Calculated properties

BaIn3Ga (I4mm) / r2SCAN meta-GGA / electrons per atom (filled shells, Ga 4s): 1.1 / band centre from the Fermi level (filled shells, Ga 4s): -6.60 eV / electrons per atom (filled shells, Ga 4p): 2.4 / band centre from the Fermi level (filled shells, Ga 4p): -2.92 eV
KFe(NO<sub>3</sub>)(PO<sub>4</sub>) (P-1, no. 2) / r²SCAN+U / formation energy: -1.7 eV/atom